compound  symmetry  functional  result
orthorhombic Cr-Rh compound CrRh  Pmma, No. 51  r²SCAN + spin-orbit coupling  m_orb(Cr) for M ∥ [0.82 0 1] 0.005 Bohr magnetons; m_orb(Cr) for M ∥ [1 0 −0.72] 0.001 Bohr magnetons
tetragonal W-Fe-Pt compound WFePt4  P4/mmm, No. 123  r²SCAN + spin-orbit coupling  iron orbital moment m_orb for S ∥ a 0.047 Bohr magnetons